Task: estimate the PBEsol+D3(BJ) result for Ba4Ge2SeS7 (P1) (remark: doubtful).
Answer: hole effective mass (harmonic mean over directions) 0.563 m_0

Q: What does hybrid DFT (HSE06) give for MnF3 (manganic fluoride) (R-3c) (on the lattice of CoF3)?
A: The magnetic moment per atom is 1.0 Bohr magnetons per atom.

Q: What does r2SCAN+rVV10 give for KNiF2Cl2 (P4/mmm)?
A: The DOS near EF (about ±0.2 eV) is 0.210 states/eV per atom.

Q: What does vdW-DF-C09 give for Ag5Al (P4/mmm)?
A: The lowest zone-centre optic mode frequency (negative when imaginary) is 66.58 1/cm.

Task: estimate the DFT (PBEsol) result for BaAcGaO4 (I4mm) (remark: doubtful).
Answer: optical anisotropy Δn (ne − no) 0.035

Q: What does hybrid DFT (HSE06) give for Pd3In (Pm-3m) (+0.75% biaxial strain in the (111) plane)?
A: The cell volume per atom is 16 Å^3/atom.

Task: estimate the DFT (r2SCAN) result for NaLiAg2HfS4 (P-42m) (+1% biaxial strain in the (001) plane).
Answer: cell volume per atom 25 Å^3/atom

Q: What does MACE-MPA-0 (machine-learned potential) give for quaternary Heusler MnCoNiSn (F-43m) (-0.5% biaxial strain in the (001) plane)?
A: The lowest zone-centre optic mode frequency (negative when imaginary) is 169.2 1/cm.

Task: estimate the N12 result for AgRbK2OI2 (I4mm).
Answer: me* 0.39 m_0

As measured, SrAl2 (orthorhombic, Imma) has a density of 3.12 g/cm³.
Task: estimate the DFT (r2SCAN) result for SrAl2 (I41/amd).
Answer: ρ 2.841 g/cc, mean nearest-neighbor separation 2.918 angstrom, lattice parameter a 4.562 angstrom, c lattice constant 15.90 angstrom and average distance from the Al site to its 3 nearest neighbors 2.642 angstrom

Task: estimate the hybrid DFT (HSE06) result for CaF2-type chromium(IV) oxide.
Answer: theoretical electronic band gap 1.4 eV

Q: What does PET-MAD-S 1.6 (machine-learned potential) give for rhombohedral barium bismuth oxide (R-3) (+1.5% biaxial strain in the (11-20) plane) (remark: doubtful: the cells may differ in a second way, such as a distortion that only some of them made, so their differences needn't come from the stated change)?
A: The lowest zone-centre optic mode frequency (negative when imaginary) is 56.64 1/cm.